{"compound": "monoclinic LaLuO3", "space_group": "P2/c, monoclinic", "method": "SevenNet-0 (machine-learned potential)", "volume [Å³/atom]": 14.6}
{"compound": "tetragonal MoCu8", "space_group": "I4/mmm, tetragonal", "method": "DFT-PBEsol", "volume [Å³/atom]": 11.9}
{"compound": "hexagonal Pt2Si3", "space_group": "P6_3/mmc, hexagonal", "system": "external pressure of 4 GPa", "method": "PET-OMat-S (machine-learned potential)", "volume [Å³/atom]": 15.9}
{"compound": "orthorhombic ZrSnTe4", "space_group": "Cmc2_1, orthorhombic", "method": "PET-OMat-S+D3(BJ) (machine-learned potential)", "volume [Å³/atom]": 30.2}
{"compound": "orthorhombic SrScAgTe3", "space_group": "Cmcm, orthorhombic", "method": "DFT-PBEsol", "volume [Å³/atom]": 27.8}
{"compound": "tetragonal MgLi2SiS4", "space_group": "I-42m, tetragonal", "method": "r2SCAN-L", "volume [Å³/atom]": 19.6}
{"compound": "MgCdSe2", "space_group": "I-42d", "method": "PET-MAD-S 1.6 (machine-learned potential)", "volume [Å³/atom]": 27.5}
{"compound": "rhombohedral Cu7S5SeTe", "space_group": "R3m, rhombohedral", "system": "external pressure of 6 GPa", "method": "DFT-PBEsol", "volume [Å³/atom]": 17.0}